r²SCAN+D3(BJ) gives LiBrF2 (space group P63/mmc) a lowest ω_opt(Γ) (< 0 if imaginary) of -75.96 cm-1.
HSE06+D3 predicts that Cl (space group #87) (remark: doubtful: two programs disagree under rVV10) has a lowest ω_opt(Γ) (< 0 if imaginary) of -37.71 cm-1.
HSE predicts that Ba2SrCaS4 (space group #10) (+0.75% [100] uniaxial strain) has a lowest ω_opt(Γ) (< 0 if imaginary) of 69.13 cm-1.
r²SCAN predicts that Rb2NaGaI4 (space group #10) (in the unit cell of K2NaGaI4) has a lowest ω_opt(Γ) (< 0 if imaginary) of 25.11 cm-1, a mean electronic dielectric constant ε∞ of 3.611 and a direction-averaged n(0) of 1.900.
HSE gives LaPtSn (space group #187) (-3.6% (11-20) biaxial strain) a lowest ω_opt(Γ) (< 0 if imaginary) of 88.96 cm-1.
PET-MAD-S 1.6 (machine-learned potential) gives InGa2PBi2 (space group #156) a lowest ω_opt(Γ) (< 0 if imaginary) of 29.65 cm-1.
BEEF-vdW predicts that CuInTe2 (space group #122) (-1.5% (110) biaxial strain) has a lowest ω_opt(Γ) (< 0 if imaginary) of 43.63 cm-1.
GGA-PBEsol gives Pt2NiCuAl2 (space group #160) a lowest ω_opt(Γ) (< 0 if imaginary) of 59.03 cm-1.